In the lab, HfO2 (phase not stated) shows an electronic permittivity of 4 (refractive index squared) and a refractive index of 1.95 (infrared). antipolar orthorhombic hafnium oxide was studied in r2SCAN meta-GGA, where its optical permittivity ε_opt equals 4.73, its ionic dielectric constant ε_ion equals 15.9, its optical refractive index equals 2.18, its refractive index anisotropy (Δn) equals 0.053, its reflectivity below the band gap equals 0.137 and its electronic polarisability equals 4.39 Å³ per formula unit.
Eu₂H₃Cl in P-3m1, No. 164 (for T = 300 K) was studied in r2SCAN meta-GGA, where its median free path of the heat carriers equals 12 nm, its v_median of heat-carrying phonons equals 1.7 km s⁻¹ and its median phonon lifetime (heat-carrying modes) equals 7.4 ps.
Within r²SCAN+rVV10, CsHoZnTe₃ in Cmcm, No. 63 (remark: without LO-TO splitting) is found to have a maximum zone-center phonon frequency (no LO-TO splitting) of 190 cm^-1.
LaMo₃(BO₃)₄ in R32, No. 155 (for T = 300 K) was studied in r²SCAN+U, where its lattice thermal conductivity along the a axis within a single 100 nm grain equals 2.3 W/(m K), its lattice thermal conductivity along the b axis within a single 100 nm grain equals 2.3 W/(m K) and its κL along c in a single 100 nm grain equals 2.7 W/(m K).